First-principles data

diamond(100)(2×1) with each dimer atom capped by one H, etch step (*C)2(*CH)CH + F(g) → (*C)2(*CH)C• + HF(g) (F• taking H), 1.01 nm² slab cell by r2SCAN+rVV10 => zero-point contribution to the reaction energy with reactants and products both at infinite separation -0.09 eV
clean m-ZrO₂ (001) surface, etch step *Zr + *OH + HBr(g) → *Zr-Br + H2O(g) (HBr turning OH into H2O; once the site has reacted with 1 HBr), A_cell = 1.07 nm² by r2SCAN+rVV10 (remark: other bonds change too; the surface is metastable, as it has a lower form) => ZPE contribution to the overall reaction energy (reactants and products both separated) 0.07 eV
otherwise clean Ge(001)-2×1, reaction SiH2Cl* → SiHCl* + H* (decomposition of an adsorbed fragment; the group's H moves to a surface Ge atom that is three or more bonds from its site, and its Si atom bonds to a surface Ge atom that is two bonds from its site) at the two atoms of one dimer (Ge-SiH2Cl and Ge-Cl), 2.56 nm² cell by r2SCAN+rVV10 (remark: a state with two lone dangling bonds may have a lower, spin-polarized form; other bonds change too; the reference surface relaxed to a lower form) => ΔE_ZPE of the reaction -0.01 eV
hydroxyl-terminated hexagonal La₂O₃(0001) with a surface OH density of 10.0 nm⁻², reaction OH* + HCOOH → O2CH* + H2O (surface group's replacement), in-plane supercell area 1.20 nm² by r2SCAN+rVV10 (remark: the product isn't quite the equation's) => ΔE_ZPE of the overall reaction, from separated reactants to separated products -0.06 eV
amorphous SiO2 with 4.1 OH per nm², reaction O-H* + O-ZnCl* → (O)2Zn* + HCl (later ligand exchange; following O-H* + ZnCl2 → O-ZnCl* + HCl; the grafted Zn is bonded to one O and one OH of the surface), 1.45 nm² cell by r2SCAN+rVV10 (remark: may be largely strain; one patch of a glass that a learned potential made) => difference in zero-point energy between the separated products and the reactant state (products minus reactant) -0.14 eV
4H-SiC(0001̄) with one F on each top C atom, etch step (*Si)3CF + F(g) → (*Si)2CF2 + *Si• (F• breaking the C-Si back bond, from the C side), 0.98 nm² slab cell by r2SCAN+rVV10 (remark: a ligand bridges two atoms, which the equation doesn't show; on the hexagonally stacked one of this polytype's two terraces) => ΔZPE of reaction (separated reactants → product) 0.05 eV
clean titanium (0001) surface, reaction SiH4 → SiH3* + H* (dissociative adsorption), in-plane supercell area 1.19 nm² by r2SCAN+rVV10 (remark: other bonds change too; r2SCAN+rVV10's magnetism here may be an artefact) => ΔZPE of reaction (separated reactants → product) -0.05 eV
LiF surface with (100) orientation, ligand transfer F* + SiHCl(CH3)2 → Cl* + SiHF(CH3)2, which hands Cl to a top Li atom (originally bonded to 5 F), 1.18 nm² slab cell by r2SCAN+rVV10 (remark: the product has a lower form) => zero-point contribution to the reaction energy with reactants and products both at infinite separation 0.04 eV
fluorinated hexagonal wurtzite (P6_3mc) ZnO(101̄0) with 11.9 F/nm², ligand transfer F* + B(NMe2)3 → NMe2* + BF(NMe2)2, which hands NMe2 to a top Zn atom (originally bonded to 4 F and 1 O), 1.34 nm² slab cell by r2SCAN+rVV10 (remark: other bonds change too; the product has a lower form; the surface is metastable, as it has a lower form) => zero-point contribution to the reaction energy with reactants and products both at infinite separation 0.02 eV
clean aluminum (111) surface, reaction TiCl4 → TiCl3* + Cl* (dissociative adsorption), in-plane supercell area 1.10 nm² by r2SCAN+rVV10 => ΔZPE of reaction (separated reactants → product) -0.01 eV
hydroxylated (010) surface of β-Ga₂O₃ with terminal and bridging OH densities of 5.8 and 5.8 nm⁻², respectively, reaction O-Ga(NMe2)2* + H2O → O-Ga(NMe2)(OH)* + HNMe2 (co-reactant's ligand exchange; following O-H* + Ga(NMe2)3 → O-Ga(NMe2)2* + HNMe2; the grafted Ga is bonded to one O and one OH of the surface), in-plane supercell area 1.37 nm² by r2SCAN+rVV10 (remark: other bonds change too) => ΔE_ZPE of the overall reaction, from separated reactants to separated products 0.09 eV
(2×1) Si₀.₅Ge₀.₅(100) with one chlorine atom chemisorbed on each atom of the surface dimers, etch step (*Ge)2(*GeCl)SiCl + H(g) → (*Ge)2SiHCl + *GeCl• (H• breaking the Si-Ge dimer bond, from the Si side), initial-state d(Si–Cl) = 2.04 Å, d(Si–Ge) = 2.38, 2.39, 2.46 Å, broken bond 2.46 Å, 1.22 nm² surface cell by r2SCAN+rVV10 (remark: one random arrangement of the alloy) => ΔZPE of reaction, from isolated reactants to product 0.21 eV
TiN(100) at zero adsorbate coverage, etch step ClF3(g) → Cl (on 1 Ti) + 3 F (each on 1 Ti) (ClF3 breaking its Cl-F bond), 1.16 nm² slab cell by r2SCAN+rVV10 => ΔZPE of reaction (separated reactants → product) 0.00 eV
amorphous Si2N2O with 1.7 NH2, 3.4 OH and 3.4 NH per nm², etch step (*NH)2(*O)SiF + HF(g) → (*NH)(*O)SiF2 + *NH2 (HF breaking the Si-N back bond, with a neighbouring group of the surface as the proton's relay), at a site where one Si atom starts bonded to F at 1.59, O at 1.64, N at 1.69, N at 1.71 Å, 1.18 nm² cell by r2SCAN+rVV10 (remark: its edge-sharing tetrahedra may be unusually reactive; one patch of a glass that a learned potential made; one site of one small amorphous model; the surface is metastable, as it has a lower form) => ΔZPE of reaction (separated reactants → product) 0.11 eV
clean Si(001)-2×1, reaction GeH3C4H9(g) → GeH2C4H9* + H* (dissociative adsorption) at neighbouring atoms of two dimers in one row (bare Si and bare Si), 2.36 nm² cell by r2SCAN+rVV10 (remark: a state with two lone dangling bonds may have a lower, spin-polarized form) => ΔZPE of reaction from the separated reactants to the product 0.03 eV
a-InGaZnO₄ slab with a surface OH concentration of 6.9 per nm², reaction O-H* + Zr(NMe2)4 → O-Zr(NMe2)3* + HNMe2 (first ligand exchange), A_cell = 1.16 nm² by r2SCAN+rVV10 (remark: one patch of a glass that a learned potential made) => zero-point contribution to the reaction energy, with reactants and products each at infinite separation 0.02 eV